Computed values

According to GGA-PBEsol, orthorhombic Fe3Al2Ge4 (Cmcm, No. 63) has a ΔE_f of -0.23 eV per atom.
At the r²SCAN level, the (1-11) facet of triclinic MnFe4Ga (P-1, No. 2) shows a surface energy γ of 2.15 J/m^2.
According to r²SCAN+rVV10, monoclinic Ag2HgSiTe3Se (Cm, No. 8) has a crystal density of 6.42 g cm⁻³, an E_hull (compound itself excluded from the hull) of 45 meV atom⁻¹ and an atomisation energy per atom of 2.91 eV per atom.
According to r²SCAN, cubic strontium magnesium molybdenum oxide (treated as non-magnetic) has a shear modulus μ of 91.8 GPa and a modulus of elasticity of 228 GPa.
At the r²SCAN level, triclinic CuNiSe2 (P-1, No. 2) shows a volume of 18.0 A^3/atom.
According to HSE, ScInTe3 (Cmc21) has a calculated band gap of 1.16 eV.
At the r²SCAN level, orthorhombic V5P2N (Pbam, No. 55) shows a crystal density of 6.01 g cm⁻³, an E_hull (compound itself excluded from the hull) of 24 meV atom⁻¹, an atomisation energy per atom of 5.34 eV per atom and a density of states at the Fermi energy of 0.49 per eV per atom.
According to r²SCAN, AlZrN2 (R-3m) has a volume of 10.2 A^3/atom.
According to r²SCAN, hexagonal Ba3CaRu2O9 (P6_3/mmc, No. 194) has a net magnetization of 0.00 μB/atom.
According to r²SCAN+rVV10, monoclinic Si2BP (Cc, No. 9) has a shear modulus μ of 104 GPa and a modulus of elasticity of 244 GPa.
At the r²SCAN level, orthorhombic disilver selenide (Ag2Se) (Pnma, No. 62) shows a net magnetization of 0.00 μB/atom.
According to r²SCAN, DyFe6Ga6 (Immm) (remark: 4f moments left out) has a highest magnetic moment on any atom of 2.45 Bohr magnetons, a saturation magnetization of 0.83 T, an abs(P(E_F)) of 47 % and an energy change from FM to the most stable non-FM ordering of 28 meV per magnetic atom.
According to r²SCAN+U, triclinic CuZnW2O8 (P1, No. 1) has a ΔE_f of -1.91 eV per atom.
At the r²SCAN+U level, orthorhombic Ca2AlCrO5 (Ima2, No. 46) shows a ΔE_f of -3.11 eV per atom.
According to HSE06 fit to orders, Fe5SiO8 (R3m) (transition: Curie) has a MFA Curie temperature from a fit to magnetic orderings calculated with HSE06 of 809 K, a Curie-Weiss temperature from HSE06 energy mapping of -383 K, a width of the magnon spectrum from mapping HSE06 energies of magnetic orders onto a spin model of 128 meV and a magnon stiffness by total-energy mapping with HSE06 of 245 meV Å².
At the r²SCAN with the coupling to phonons level, tetragonal Ba2TaO4 (I4/mmm, No. 139) shows an electronic heat capacity coefficient γ_el (r2SCAN functional) of 6.34 mJ/(mol K²).
According to r²SCAN+U, rhombohedral LiFe2Rh3O8 (R3m, No. 160) has a highest magnetic moment on any atom of 3.94 Bohr magnetons, a saturation magnetization of 0.00 T and an energy change from FM to the most stable non-FM ordering of -73 meV per magnetic atom.
According to r²SCAN+U, double perovskite Ca2FeWO6 (P21/c) has a calculated band gap of 1.77 eV.
According to r²SCAN, orthorhombic Ti4GeN2 (Cmcm, No. 63) has a crystal density of 5.63 g cm⁻³, an E_hull (compound itself excluded from the hull) of 46 meV atom⁻¹, an atomisation energy per atom of 6.01 eV per atom and a density of states at the Fermi energy of 0.46 per eV per atom.
At the GGA-PBEsol level, tetragonal MnFe2Co3 (P4/mmm, No. 123) shows a highest magnetic moment on any atom of 2.93 Bohr magnetons, a saturation magnetization of 2.37 T, an abs(P(E_F)) of 26 % and an energy change from FM to the most stable non-FM ordering of 102 meV per magnetic atom.
At the r²SCAN+U level, the (100) surface of Mg3MnO4 (I4/mmm) shows an ionization energy of 3.63 eV.
At the r²SCAN level, tetragonal anhydrous calcium sulfate (CaSO4) (I4_1/a, No. 88) shows a ΔE_f of -2.34 eV per atom. In the lab, CaSO4 (anhydrite, Cmcm) shows a formation enthalpy of -342.4 kcal/mol (298 K).
At the r²SCAN level, monoclinic InZr2Te4 (P2/m, No. 10) shows a net magnetization of 0.00 μB/atom.
At the PBEsol+DMFT at 600 K with a fixed double counting, paramagnetic level, Nb2GaC MAX phase (P63/mmc) shows a paramagnetic DMFT band gap of 0.0 eV, an effective mass enhancement from dynamical mean-field theory of 1.08, a γ_DMFT per f.u. of 4.5 mJ/(mol K²), a largest DMFT instantaneous on-site magnetic moment (z component) of 1.70 Bohr magnetons and a largest long-time local moment (z component, paramagnetic DMFT) of 0.08 Bohr magnetons.